amorphous In-Ga-Zn oxide (In:Ga:Zn = 2:1:1), In atom (bonded to 6 O; 2.59 Å from the defect) at interstitial H (charge -1; as a hydroxyl; nearest metals Zn at 2.4 Å, Zn at 2.5 Å, In at 2.6 Å, In at 2.8 Å and In at 3.0 Å) by HSE06 on r2SCAN geometries (remark: such values missed their lab check, which had only other elements; a learned potential made the glass; metals trap two of the electrons, and in HSE06 such forms are almost never as stable as charge +1; the sign means little, as η is near 1) -> C_Q(¹¹⁵In) 184 MHz
MgO (Fm-3m), Li on Mg's site next to a vacancy of Mg, in its lowest form at each charge by HSE06 (remark: the pair may not be bound; the supercell may bias an open shell's anisotropy; not checked against measurements) -> variation in defect formation energy with Fermi level at the top of the valence band, charge state -2, isotropic volume change of -1.5% 68 meV, variation in defect formation energy with Fermi level at the top of the valence band, charge state -2, isotropic volume change of +1.5% -79 meV, formation energy relative to the unstrained crystal at -2% biaxial strain in the (001) plane, most stable orientation, defect charge -2, Fermi energy at the valence band edge -55 meV, formation energy relative to the unstrained crystal at +2% biaxial strain in the (001) plane, most stable orientation, defect charge -2, Fermi energy at the valence band edge -271 meV, ΔE_form (-1% strain, uniaxial stress ∥ [110], q = -2, E_F at VBM, most stable orientation) -65 meV, ΔE_form (+1% strain, uniaxial stress ∥ [110], q = -2, E_F at VBM, most stable orientation) -147 meV
O vacancy near the amorphous HfO2/amorphous InGaZn4O7 interface, 0.8 Å into the amorphous HfO2 from interface 2, total charge 0, reaction: the O vacancy + H2 → 2 H on its cations by RPBE (remark: one path at one site in one model; not checked against measurements) -> backward barrier 0.37 eV
amorphous oxide of In and Zn in the atomic ratio 2:1, In atom (neighbours O at 2.14, 2.15, 2.15, 2.15, 2.19 and 2.23 Å; nearest metal Zn at 2.88 Å; 4.49 Å from the defect) at interstitial H (charge 0; as H on metal; nearest metals Zn at 1.7 Å, In at 2.1 Å, Zn at 3.0 Å, Zn at 3.3 Å and In at 3.4 Å) by LAK on r2SCAN geometries (remark: a learned potential made the glass; the structure isn't a minimum in HSE06; the isotropic part lacks core polarization; this form is never the stable one in HSE06) -> isotropic hyperfine constant A_iso of ¹¹⁵In -28.4 MHz, ¹¹⁵In hyperfine coupling tensor principal component (smallest in magnitude) -26.0 MHz, principal hyperfine parameter A_ii of ¹¹⁵In (second largest in magnitude) -29.5 MHz, largest-magnitude principal value of the ¹¹⁵In hyperfine tensor -29.8 MHz
low-density a-InGaZnO4 model with ρ = 4.75 g·cm⁻³, Ga atom (bonded to 4 O; 3.16 Å from the defect) at an O vacancy holding one H (charge -1; as H on metal; the missing O was bonded to 3 In; nearest metals In at 1.6 Å, In at 1.9 Å, In at 2.1 Å, Zn at 3.0 Å and Zn at 3.3 Å) by r²SCAN (remark: such values missed their lab check; a learned potential made the glass; it may ionize in a larger cell; metals trap two of the electrons, and in HSE06 such forms are almost never as stable as charge +1) -> ⁷¹Ga C_Q -17.5 MHz, η (EFG) 0.80
HZO (Pc), interstitial Ca diffusion, an ordered alloy, path: the lowest for long-range travel along one line, charge +2 by r²SCAN (remark: depends on the cell's size; a rival form or path lies close; not checked against measurements) -> lowest principal value of the elastic dipole difference, saddle point minus orientation-averaged ground state (positive = expansive) -3.5 eV, intermediate principal component of the activation elastic dipole, saddle point minus orientation-averaged ground state (positive if it expands the crystal) -0.8 eV, largest eigenvalue of ΔP_ij = P_ij(saddle) − ⟨P_ij(ground state)⟩ averaged over orientations (positive for lattice expansion) 15.2 eV
In-Ga-Zn oxide (amorphous, 1:3:2 metal atomic ratio), Zn atom (bonded to 5 O; to 4 O without the defect; 2.76 Å from the defect) at interstitial H (charge -1; as a hydroxyl; nearest metals Zn at 2.4 Å, Zn at 2.5 Å, Ga at 2.5 Å, Zn at 2.8 Å and In at 3.1 Å) by LAK on r2SCAN geometries (remark: such values missed their lab check; a learned potential made the glass; metals trap two of the electrons, and in HSE06 such forms are almost never as stable as charge +1; includes a lasting rearrangement of the glass; the sign means little, as η is near 1) -> ⁶⁷Zn quadrupole coupling C_Q (eQV_zz/h) 20.5 MHz
isolated AlN(0001) slab of 3 cation planes built from the P6_3mc wurtzite phase, 2 by 2 cell, the positive face taking up 3 F⁻ and the negative face the same number of H⁺ for every 33 Å² by r2SCAN on r2SCAN+rVV10 geometries (remark: not checked against measurements; rough, as the bare film leaves this phase) -> E(products) − E(reactants) per pair of charges put on the faces when the bare slab takes up HF -2.781 eV
addition MoO2Br2(g) + HCHO(g) → Mo(HCOO)(OH)Br2(g) by transition-state theory with Eckart tunneling on ωB97M-V//ωB97X-D3(BJ) (remark: not checked against measurements; needs a change of spin, so may be far slower; may be far slower at low pressure) -> common logarithm of the limiting high-pressure reaction probability per collision via the singlet route at 100 °C -34.5, common logarithm of the limiting high-pressure reaction probability per collision via the singlet route at 200 °C -29.0, common logarithm of the limiting high-pressure reaction probability per collision via the singlet route at 300 °C -25.2, common logarithm of the limiting high-pressure reaction probability per collision via the singlet route at 400 °C -22.4
bare Ru(0001) surface, reaction RuO4 → RuO3* + O* at a full inhibitor layer of benzotriazole (bound by benzotriazole → C6H5N3*; 1.9 per nm²), less one molecule per cell,, A = 1.57 nm² per cell by rev-vdW-DF2//r2SCAN+rVV10 (remark: not checked against measurements; its electronic state is in doubt) -> adsorbed-product state energy with respect to the isolated reactants -4.48 eV
amorphous Al2O3 bearing 7.2 OH groups per square nanometer, N atom (in C6H19AlN3; bonded to 2 C and Al, and to Al of the surface) of reacted Al(NMe2)3 (turned into C6H19AlN3 (with H from the slab, on Al and O)), θ = 0.90 nm⁻² by HSE06 ΔSCF on r2SCAN+rVV10 geometries (remark: not checked against measurements; one small patch, and a learned potential made the glass; the surface is metastable, as it has a lower form; other products may be lower) -> N 1s CLS (reference: N bonded to 2 C and Al in gas-phase Al(N(CH3)2)3) 0.76 eV
thermal ALD of Mo on Mo(110) using MoBr4 and (CH3)2NNH2, doses: 10 Pa for 2 s then 100 Pa for 10 s, with 5 s purges by a mean-field microkinetic model on optB88-vdW//rev-vdW-DF2 (worse than guessing on published processes) (remark: this model missed its lab check; no growth of Mo, with solid C favoured; that may be false, as this functional puts deposition too far uphill; not yet steady) -> net GPC (Mo, 400 °C) 0.015 atoms/nm²
Ca-doped tetragonal (P42/nmc) HfO2 with Ca on 3.12% of cation sites and compensating vacancies on 1.56% of O sites, fully relaxed, single Hf31CaO63 SQS by r2SCAN+rVV10 (remark: this method missed its lab check) -> relative energy with respect to the ferroelectric Pca2_1 phase 57.4 meV per formula unit
the aqueous cleavage of the Hf-O bond of Hf(OH)3-OAl(OH)2(H2O) (a cluster model of doped or mixed HfO2) by HF, 3 further explicit waters, etchant at 1 mol/L, a path on which the metal first binds the new group by PBE0-D3(BJ)/SMD//B3LYP-D4 (remark: this method missed its lab check; includes the metal's uptake of water; the metal may hold too few waters; forms with a further bridge, which can be much lower, were left out) -> Gibbs free energy of the reactant complex relative to the separated reactants at 25 °C -71.4 kJ/mol, Gibbs energy of activation Δ‡G for TS1 measured from the isolated reactants (formation of the Hf-F bond, 25 °C) -27.0 kJ/mol, G_rel of the intermediate after coordination of a new non-water ligand to the metal and before bond cleavage (25 °C, reference: separated reactants) -104.6 kJ/mol, ΔG(isolated reactants → transition state 2) for cleavage of the Hf–O bond at 25 °C -52.0 kJ/mol, relative free energy of the product complex (PC) at 25 °C, with the sum of the isolated reactants set to zero -101.7 kJ/mol
In2O3 (amorphous), In atom (bonded to 6 O; 3.74 Å from the defect) at interstitial H (charge -1; as H on metal; nearest metals In at 1.9 Å, In at 2.0 Å, In at 2.8 Å, In at 2.8 Å and In at 3.3 Å) by r²SCAN (remark: such values missed their lab check, which had only other elements; a learned potential made the glass; usually not the lowest form at this charge; the sign means little, as η is near 1) -> C_Q(¹¹⁵In) -258 MHz, η (EFG) 0.98
post-reaction complex of the gas-phase protolysis Rh(CH2CHCH2)3 + HCl → Rh(CH2CHCH2)2Cl + CH3CHCH2, calculated as a singlet by ωB97X-D3(BJ) -> H-C internuclear distance for the bond formed in going from reactants to products 1.10 Å, H-C MBO (bond formed on reaction) 0.96
elementary step Si3H8* + Cl* → SiH3SiH2SiH2* + HCl* on Ni/Si-terminated NiSi(111) by harmonic transition-state theory on r2SCAN+rVV10//rev-vdW-DF2 (remark: the same calculation in rev-vdW-DF2 missed its lab check on barriers) -> 200 °C forward rate constant per site at unit coverages, log10(k/s⁻¹) -1.3, 300 °C forward rate constant per site at unit coverages, log10(k/s⁻¹) 1.0, 400 °C forward rate constant per site at unit coverages, log10(k/s⁻¹) 2.6, log10 of the reverse rate constant in s⁻¹ at 300 °C, per site at unit coverages 7.1
amorphous oxide of Ga and Zn in the atomic ratio 2:1, Zn atom (neighbours O at 1.92, 1.98 and 2.08 Å; H at 1.75 Å; nearest metal Zn at 2.95 Å; 1.75 Å from the defect) at an O vacancy holding one H (charge -1; as H on metal; the missing O was bonded to 2 Ga and 2 Zn; nearest metals Ga at 1.1 Å, Ga at 1.7 Å, Zn at 2.5 Å, Ga at 3.2 Å and Zn at 3.4 Å) by LAK ΔSCF on r2SCAN geometries (remark: not checked against measurements; a learned potential made the glass; metals trap two of the electrons, and in HSE06 such forms are almost never as stable as charge +1; includes a lasting rearrangement of the glass; without the cell's charged background, about 0.2 eV higher per unit of positive charge) -> Zn 2p binding energy relative to the average for zinc in the defect-free film 0.01 eV
gas-phase protolysis SiH3N(CH3)2 + CH3OH → SiH2(N(CH3)2)(OCH3) + H2 by CCSD(T)//ωB97X-D3(BJ) (remark: the same calculation in ωB97M-V missed its lab check on activation energies) -> enthalpy of the singlet transition state relative to the separated reactants at 298 K 114.6 kJ/mol
wurtzite gallium nitride (P6_3mc), Ir substituting for Ga, direction-averaged, q = +2, n_def = 1e20 cm⁻³, carrier-phonon scattering not included by PBEsol (partly with r2SCAN force constants) + T-matrix and Boltzmann transport (remark: the same calculation in r2SCAN missed its lab check on dopants that give free carriers; the defect's scattering is probably a little low; from a small supercell, whose images affect the defect strongly) -> κ_lat at 300 K with the defect modeled as a pure force-constant perturbation 133 W m⁻¹ K⁻¹
surface reaction CHCHCHCCCHO* + O* ⟶ CCHCHCCCHO* + OH* on the Rh(211) slab by RPBE//rev-vdW-DF2 -> E_a relative to separately adsorbed reactants 1.45 eV
gas-phase reaction AlEt2 → AlEt + Et by a collision-limit estimate on r2SCAN-D4//PBE0-D3(BJ) (remark: not checked against measurements) -> upper limit of log10 k∞ (k∞ in s⁻¹) at 200 °C -0.1, upper limit of log10 k∞ (k∞ in s⁻¹) at 300 °C 3.3, upper limit of log10 k∞ (k∞ in s⁻¹) at 400 °C 5.7
gaseous InF3(SMe2)⁻, doublet, anion of: (dimethyl sulfide)trifluoroindium by ωB97X-D3(BJ) -> ZPE 2.234 eV
clean Si(001)-2×1, band of the scissor of SiH2 bonded to two Si (one mode per cell) at the reacting site after the step SiH2(g) → SiH2* (at the two atoms of one dimer (bare Si and bare Si)), 2.4 nm² cell by GGA-PBEsol (remark: not checked against measurements; the product may have lower forms) -> IR intensity per cell with the field normal to the surface 52 km/mol
SiOCH model surface of methylated a-SiO2 (2.8 Si-CH3/nm², 1.4 OH/nm²), reaction O-H* + Ru(EtCp)2 → O-Ru(EtCp)* + EtCpH (Ru(EtCp)2 = bis(ethylcyclopentadienyl)ruthenium) at a full inhibitor layer of (dimethylamino)dimethyl(3,3,3-trifluoropropyl)silane (bound by SiMe2(C2H4CF3)(NMe2) + H* → SiC5H10F3* + C2H7N; 0.7 per nm²), A = 1.45 nm² per cell by r2SCAN+rVV10 (remark: not checked against measurements; includes a rearrangement of the surface; one patch of a glass that a learned potential made; the slab may have a lower form) -> adsorbed-product state energy with respect to the isolated reactants 1.01 eV, ΔE_r for non-interacting reactants going to non-interacting products 2.49 eV
reaction cyclo[CH2CH2CH2CH2CH2CH2]* → cyclo[CH2CH2CH2CH2CH2CH]* + H* on Si-terminated hexagonal MoSi2(10-11) by optB88-vdW//rev-vdW-DF2 (remark: the same calculation in rev-vdW-DF2 missed its lab check) -> activation energy from the adsorbed reactant 1.65 eV, apparent activation barrier, referenced to the gas-phase reactant 1.06 eV
gaseous SnHBr3 by PBE0-D3(BJ) -> total dipole moment 1.54 D, E_HOMO -8.66 eV, theoretical E_gap (HOMO-LUMO) 6.06 eV, zero point energy 24.4 kJ/mol, S°_298 373 J/(mol K), harmonic vibrational frequency of the most intense IR band 543 cm-1
Ge-doped GaAs (F-43m, 6.25% of As sites substituted, 1.4×10²¹ cm⁻³), periodic dopants in charge state q = 0, undoped lattice parameters from r2SCAN, w/o SOC by LAK on r2SCAN geometries (remark: not checked against measurements) -> energy of the L valley above the CBM (undoped) 0.276 eV, dopant-induced change in the L-valley offset from the conduction band edge -0.034 eV
gas-phase reaction SrCp2 → SrCp + Cp by ωB97M(2)//PBE0-D3(BJ) (remark: not checked against measurements) -> BDE at 298 K 372.9 kJ/mol
Ir–Au pair (neutral atoms, isolated), state: lowest found, energy reference: free atoms by scalar-relativistic r2SCAN (remark: not checked against measurements) -> interaction energy at a separation of 1 Å 332.1 eV, interaction energy at a separation of 1.1 Å 206.3 eV
gaseous PH(NMe2), name: (dimethylamido)hydridophosphorus by ωB97M-V//ωB97X-D3(BJ) -> P(3p) character of the attached electron's orbital at the anion's equilibrium geometry 95 %, r_rms of the extra electron's orbital in the relaxed anion 1.8 Å
gas-phase reaction Sc(Me-amd)3 → ScH(Me-amd)2 + CH3NC(CH3)NCH2, Me-amd: N,N'-dimethylacetamidinate by optB88-vdW//PBE0-D3(BJ) (remark: not checked against measurements) -> ΔH_r(T = 298 K) 306.0 kJ/mol